First-principles data

| formula | space group | system | method | remark | result |
|---|---|---|---|---|---|
| Fe2Ge2Yb | I4/mmm | without spin polarization | PBEsol+SOC | - | DOS near E_F (about ±0.4 eV) 1.100 states/eV per atom |
| anticotunnite GeMg2 | - | - | DFT-r2SCAN | - | DOS near E_F (about ±0.4 eV) 0.150 states/eV per atom |
| Al7CoCu6 | P2/m | - | mBEEF | doubtful: the k-mesh, or the interpolation on it, may be too coarse | DOS near E_F (about ±0.4 eV) 0.248 states/eV per atom |
| MgScAu4Zn2 | R-3m | R-3m order with 50% unlike pairs | DFT-PBEsol | - | DOS near E_F (about ±0.4 eV) 0.368 states/eV per atom; energy difference ΔE with respect to the R-3m arrangement having 100% dissimilar-atom pairs 17.38 meV atom⁻¹ |
| Co5Ni5Pd2 | C2/m | -2% biaxial strain parallel to (010) | DFT-r2SCAN | - | DOS near E_F (about ±0.4 eV) 0.855 states/eV per atom; spin polarization near the Fermi level -68.78 %; maximum atom-resolved spin moment 2.020 μ_B; strain energy 8.946 meV atom⁻¹; ⟨σ_∥⟩ (tension positive) -6.467 GPa |
| Ba2Cu3FeGa10 | Cm | pressure: 5 GPa | DFT-PBEsol | - | DOS near E_F (about ±0.4 eV) 0.373 states/eV per atom |
| Mo8Ni2Ta | C2/m | - | DFT-HSE06 | - | DOS near E_F (about ±0.4 eV) 0.654 states/eV per atom |
| NiSeO | P213 | - | DFT-PBEsol | - | DOS near E_F (about ±0.4 eV) 0.618 states/eV per atom |
| CoFe3Ni6Pd2 | P4mm | +0.5% biaxial strain parallel to (110) | DFT-HSE06 | - | DOS near E_F (about ±0.4 eV) 0.275 states/eV per atom; spin polarization near the Fermi level -24.37 %; maximum atom-resolved spin moment 3.567 μ_B |
| Cu2Mg3P4Zn2 | P-3m1 | - | DFT-PBEsol | - | DOS near E_F (about ±0.4 eV) 0.075 states/eV per atom |
| In3TeS2 | P-3m1 | - | HSE06+D3(BJ) | - | DOS near E_F (about ±0.4 eV) 0.209 states/eV per atom |
| Fe2Pb3Rh8SnZn2 | I4/mmm | uniaxially strained by -0.8% along [001] | DFT-r2SCAN | - | DOS near E_F (about ±0.4 eV) 0.506 states/eV per atom; spin polarization near the Fermi level -43.47 %; maximum atom-resolved spin moment 3.417 μ_B; strain energy 0.414 meV atom⁻¹; uniaxial stress (tension positive) -0.787 GPa |
| VMoIr10 | Imm2 | - | SG4 | - | DOS near E_F (about ±0.4 eV) 0.827 states/eV per atom |
| La3Ni2Sn7 | Cmmm | uniaxially strained by -2.4% along [010] | DFT-r2SCAN | - | DOS near E_F (about ±0.4 eV) 0.402 states/eV per atom; uniaxial stress (tension positive) -2.933 GPa |
| Nb5P6Ta | Amm2 | (100) in-plane biaxial strain of -3%, no out-of-plane cell relaxation | DFT (LDA) | - | DOS near E_F (about ±0.4 eV) 0.304 states/eV per atom; strain energy 39.58 meV atom⁻¹; ⟨σ_∥⟩ (tension positive) -14.70 GPa |
| CrNi9Sc2 | P4/mmm | uniaxially strained by +1% along [001] | PBEsol+SOC | - | DOS near E_F (about ±0.4 eV) 0.858 states/eV per atom; maximum atom-resolved spin moment 1.162 μ_B; highest atom-resolved orbital moment m_L in absolute value 0.012 μ_B |
| PdIn2 | I4/mcm | - | DFT-r2SCAN | - | DOS near E_F (about ±0.4 eV) 0.376 states/eV per atom |
| Al8AsPS4 | Amm2 | - | DFT-r2SCAN | - | DOS near E_F (about ±0.4 eV) 0.206 states/eV per atom |
| Ge3Sc5 | P63/mcm | (0001) in-plane biaxial strain of +3%, no out-of-plane cell relaxation | MS0 | doubtful: the average over energy may be far from the value at the Fermi level itself, and can even change the other way | DOS near E_F (about ±0.4 eV) 0.620 states/eV per atom |
| Ag2Ca2Ga7La | R-3m | in the Ca2LaAg2Al7 lattice | DFT-PBEsol | - | DOS near E_F (about ±0.4 eV) 0.383 states/eV per atom |
| FeGe2Mn | Cmmm | - | DFT-r2SCAN | - | DOS near E_F (about ±0.4 eV) 0.813 states/eV per atom; spin polarization near the Fermi level -30.32 %; maximum atom-resolved spin moment 2.629 μ_B |
| SSe5Si5 | Cm | - | DFT-HSE06 | - | DOS near E_F (about ±0.4 eV) 0.260 states/eV per atom |
| Ag3CuTi4Zr4 | I4mm | - | AM05 | - | DOS near E_F (about ±0.4 eV) 0.938 states/eV per atom |
| La5Sn3 | P63/mcm | - | DFT (LDA) | - | DOS near E_F (about ±0.4 eV) 1.104 states/eV per atom |
| Zr8SiC3 | R-3m | - | DFT-PBEsol | - | DOS near E_F (about ±0.4 eV) 0.559 states/eV per atom |
| MgTi2O4 | Fd-3m | -2.4% uniaxial strain along [111] | DFT-r2SCAN | - | DOS near E_F (about ±0.4 eV) 0.582 states/eV per atom; strain energy 3.665 meV atom⁻¹; uniaxial stress (tension positive) -4.328 GPa |
| Al6LaNi3Pt | Amm2 | in the LaNi3PtGa6 lattice | r2SCAN-L | - | DOS near E_F (about ±0.4 eV) 0.427 states/eV per atom |
| Hf2NbO6 | P42/mnm | - | DFT-r2SCAN | - | DOS near E_F (about ±0.4 eV) 0.522 states/eV per atom |
| AgCu4Ga2LiS8 | Amm2 | +1% biaxial strain parallel to (010) | DFT (LDA) | - | DOS near E_F (about ±0.4 eV) 0.640 states/eV per atom |
| ZrTiB2 | P21/c | - | DFT-r2SCAN | - | DOS near E_F (about ±0.4 eV) 0.546 states/eV per atom |
| AlGePd2 | P21/c | - | DFT-HSE06 | - | DOS near E_F (about ±0.4 eV) 0.206 states/eV per atom |
| Co6Nb6Ta | R-3m | +1.5% biaxial strain parallel to (10-10) | vdW-DF-cx | - | DOS near E_F (about ±0.4 eV) 1.138 states/eV per atom |